When the band of the scissor of CH2 bonded to C and O (one mode per cell) at the reacting site after the step O-H* + SiMe3(OEt) → O-SiMe2(OEt)* + CH4 on (101)-oriented alpha-cristobalite SiO₂ with 4.9 Q3 Si-OH surface sites per nm² (simulation cell of 1.6 nm²) is calculated with r²SCAN+rVV10 (remark: not checked against measurements; the product may have lower forms), the IR intensity per cell with the field normal to the surface is 0.9 km/mol.
We ran DD-RSH-CAM on Cd on Zr's site in HfZrO4 (P-1) (an ordered alloy) (remark: a further charge may be stable) and found that its most positive stable charge state is 1 e and its minimum stable charge state is -2 e.